DFT results

amorphous InGaZnO4, O atom (bonded to 1 In, 1 Ga and 1 Zn; 3.07 Å from the defect) at an O vacancy (charge +2; the missing O was bonded to 3 In and 1 Zn; nearest metals In at 2.2 Å, In at 2.4 Å, Zn at 2.5 Å, In at 2.5 Å and Zn at 3.1 Å) by r2SCAN (remark: such values missed their lab check; a learned potential made the glass) => ¹⁷O NMR quadrupolar coupling parameter C_Q -5.59 MHz, asymmetry parameter of the nuclear quadrupole interaction 0.72